{"compound": "amorphous ternary oxide containing gallium and zinc in a mole ratio of 1 to 1", "system": "Zn atom (bonded to 4 O; 3.34 Å from the defect) at an O vacancy holding one H (charge -1; as H on metal; the missing O was bonded to 2 Ga and 2 Zn; nearest metals Ga at 1.7 Å, Zn at 2.1 Å, Ga at 2.3 Å, Zn at 2.4 Å and Zn at 2.8 Å)", "method": "r²SCAN", "remark": "not checked against measurements; a learned potential made the glass; it may ionize in a larger cell; metals trap two of the electrons; without the cell's charged background, about 0.2 eV higher per unit of positive charge; with the core hole its sign may differ", "initial-state Zn 1s binding-energy shift (relative to its element's mean in the defect-free film) [eV]": 0.02, "initial-state Zn 1s binding-energy shift (relative to the same atom without the defect) [eV]": -0.02}
{"compound": "surface reaction cyclo[C(CF3)CHC(CF3)OSiHO](ads) → SiHOC(CF3)(CHC(CF3)(O))(ads) on Ir(111)", "method": "harmonic transition-state theory on RPBE//rev-vdW-DF2", "log10 of the forward rate constant in s⁻¹ (200 °C)": 4.6, "log10 of the forward rate constant in s⁻¹ (300 °C)": 6.0, "log10 of the forward rate constant in s⁻¹ (400 °C)": 7.0, "log10 of the backward rate constant in s⁻¹ (300 °C)": 11.6}
{"compound": "supported Mg_3 cluster on bare m-HfO2(-111)", "system": "lowest form found, unreacted with the surface", "method": "rev-vdW-DF2", "remark": "the same calculation in r2SCAN+rVV10 missed its lab check", "energy per atom relative to the bulk metal [eV]": 0.45, "binding energy per atom against free atoms (positive if bound) [eV]": 0.92}
{"compound": "adatom-reconstructed clean Si(111)-2×2", "system": "reaction SbCl3(g) → SbCl2* + Cl* (dissociative adsorption; SbCl2 goes to the Si rest atom and Cl to the Si adatom) at an adatom and the nearest rest atom (bare Si and bare Si), 1.54 nm² cell", "method": "rev-vdW-DF2//r²SCAN+rVV10", "remark": "not checked against measurements; other bonds change too", "reaction energy (from the separated reactants to the product) [eV]": -1.88}